DFT results

Q: What does GW (G0W0@PBE) give for Al₃P₂As in P3m1, trigonal (-0.5% uniaxial deformation along [0001])?
A: The computed Eg^dir is 3.116 eV.

Q: What does PBEsol give for open-framework Si (Si24) in Cmcm, orthorhombic (biaxially strained by -1.5% in the (100) plane)?
A: The hole conductivity effective mass (directional harmonic mean) is 0.295 m0, the E_strained − E_unstrained is 5.972 meV per atom and the ⟨σ∥⟩ (tension positive) is -2.982 GPa.
When unstrained Si (Fd-3m) is measured, the hole mass is 0.54 m_e.